First-principles data

DFT-PBEsol predicts that Co₂Hf₃Si₄ (110) in C2/m (3.6 Å film) has a work function of 3.97 eV.
DFT-HSE06 predicts that a neutral silver antisite on the zirconium site (site 2 of 5) in Zr₁₂AgAl₃ in P4/mmm (32-atom cell, from the pure elements) (remark: doubtful: it includes the strain energy of another functional's geometry) has a formation energy of 0.35 eV.
DFT-PBEsol gives Ag3In in I4/mmm a density of states within about 0.2 eV of the Fermi level of 0.316 states/eV per atom and a mean Fermi velocity of 11.63 10⁵ m/s.
r2SCAN+D3(BJ) gives Ge substituting for B in CsBC4N4 in C2/c (1 in 4) a net spin moment of the cell of 1 μB and a largest spin moment on one atom of 0.078 μB.
rVV10 gives Ga substituting for Mo in MoO3-II in P21/m (1 in 8) a net spin moment of the cell of 1 μB and a largest spin moment on one atom of 0.352 μB.
DFT-PBEsol gives Ti6AuAs2 in P31m a density of states within about 0.4 eV of the Fermi level of 0.776 states/eV per atom.
DFT-r2SCAN predicts that manganese substituting for molybdenum in TiMoAl₄ in I4̄m2 (1 in 4) has a density of states within about 0.4 eV of the Fermi level of 0.525 states/eV per atom, a spin polarisation near the Fermi level of -2.81 %, a net spin moment of the cell of 3.225 μB and a largest spin moment on one atom of 3.359 μB.
MS-B86bl gives copper substituting for chromium in Cr₂Ir in Fd3̄m (1 in 16) a density of states within about 0.4 eV of the Fermi level of 0.762 states/eV per atom.
GAM gives CsRbCaCl₄ (100) in I4mm (5.3 Å film) a computed band gap of 4.94 eV.
SevenNet-l3i5 (machine-learned potential) predicts that AuAsO₃ in C2/m has a lowest optical phonon at the zone centre (negative if imaginary) of 76.40 cm⁻¹.
DFT (LDA) gives Ti₂ZnAl₃ in Cmmm a density of states within about 0.2 eV of the Fermi level of 0.521 states/eV per atom.
DFT-PBEsol gives a (110)-oriented film of ScAuAg (about 7 Å thick) a work function of 4.18 eV.
DFT-PBEsol gives Sb substituting for Zn in Cu2ZnSiS4 in Pmn21 (1 in 4) a net spin moment of the cell of 1 μB and a largest spin moment on one atom of 0.264 μB.
DFT-HSE06 predicts that YAgTeSe in P2/m has an energy of mixing from YAgSe2 and YAgTe2 in the P-3m1 structure of 9.540 meV/atom.
DFT-PBEsol predicts that beta-uranium sesquinitride has a density of states within about 0.2 eV of the Fermi level of 1.004 states/eV per atom, a spin polarisation near the Fermi level of 72.71 % and a largest spin moment on one atom of 1.107 μB.
MACE-MPA-0 (machine-learned potential) gives Ti₄FeZn in P4/mmm a bulk modulus of 136 GPa.
DFT-r2SCAN predicts that RbLiZnS2 in I-4m2 has a volume of 21.6 Å³ per atom.
DFT-PBEsol predicts that a neutral missing chromium atom in Rb₂CrH₅ in P4/mmm (32-atom cell, from the pure elements) (remark: not the ground state) has a formation energy of 0.40 eV.
DFT-PBEsol predicts that nitrogen substituting for oxygen (site 1 of 2) in CdBi₂PbO₆ in R3 (1 in 24) has a net spin moment of the cell of 1 μB and a largest spin moment on one atom of 0.361 μB.
HSE12s gives a (010)-oriented film of Sc₂ZrNiAu₂Al₃ (about 12 Å thick ({10-10} on the underlying hexagonal axes), with Cu for the outermost Au) a computed band gap of 0.00 eV.
DFT-r2SCAN gives zirconium substituting for titanium in TiIrCo₂ in P4/mmm (1 in 8) a lattice constant a of 3.678 Å, a lattice constant c of 3.672 Å, a mean distance from the doped site to its 12 nearest neighbours of 2.656 Å and a change in volume per atom of 1.394 %.
MACE-MPA-0 (machine-learned potential) gives SrAu2AlSn in P4/nmm a volume of 23.8 Å³ per atom.
MACE-MPA-0 (machine-learned potential) gives Ca substituting for W in WP2 in Cmc21 (1 in 12) a substitution energy of 1.91 eV.
SevenNet-0+D3(BJ) (machine-learned potential) predicts that KGeF₂I in P2₁/m (remark: doubtful: it relaxed to a cell whose proportions differ from the given one's by over 8%) has a shear modulus (Hill average) of 7.10 GPa, a Young's modulus (Hill average) of 18.38 GPa, a highest zone-centre vibration of the computed cell of 502.2 cm⁻¹, a Poisson's ratio (Hill average) of 0.294, a longitudinal speed of sound in a polycrystal of 2.648 km/s and a transverse speed of sound in a polycrystal of 1.429 km/s.